At the PBEsol level, interfacial B in the Rh(111)/SiO2(0001) coincidence interface (crystalline SiO2, α-quartz structure, O-terminated) (solute coverage 1 atom per 0.81 nm², 13:4 coincidence cell, 13.9° rotation, SiO2 strained -1.5% and -1.5%) (remark: not checked against measurements; an idealized interface, with no sites tried inside the SiO2) shows a minimum segregation energy over all sites, relative to an interstitial site in bulk Rh (negative if bound) of -3.02 eV.